Calculated properties

[r2SCAN, of the electrons alone, at long wavelengths] α-plumbous oxide (space group P4/nmm): birefringence = 0.112, real part of the refractive index = 2.457 [observed: size of the birefringence 0.13 (litharge, at 671 nm, ordinary minus extraordinary index, Li light), refractive index 2.61 (litharge, average index, visible)]